Simulation summary

Calculations on CuIn$_{3}$P$_{2}$Te$_{2}$ (space group P$\bar{4}$m2) with DFT (r2SCAN) yield a density of 5.39 g/cc, a formation energy ΔE$_{cp}$ relative to the most competing phases of 12 meV per atom and a cohesive energy E$_{c}$ of 3.16 eV/atom.
Calculations on ZrTiAs$_{2}$ (space group P6$_{3}$mc) with DFT (r2SCAN) yield a density of 6.35 g/cc, a formation energy ΔE$_{cp}$ relative to the most competing phases of 9 meV per atom, a cohesive energy E$_{c}$ of 5.22 eV/atom and a DOS at the Fermi level of 0.41 per eV per atom.